We ran OFR2 on the Hf-Zr-Fe-Al compound HfZr₂Fe₆Al₃ (No. 71) (remark: doubtful: it includes the strain energy of another functional's geometry) and found that its energy relative to the composition-weighted average of HfFe₂Al and ZrFe₂Al in their Fm3̄m forms is 0.093 meV/atom.